DFT results

1. calcium iridium oxide CaIr2O6 (P-31m), (11-20) surface, slab thickness = 10.5 Å: PBEsol net spin moment 0.14 μB per atom
2. scandium cobalt nickel germanide ScCoNiGe2 (I-4m2), (100) surface, slab thickness = 5.7 Å: r²SCAN density of states within about 0.2 eV of the Fermi energy 0.604 states/eV per atom, spin polarization ratio near the Fermi energy -2.54 %, highest spin magnetic moment among all atomic sites 1.108 μB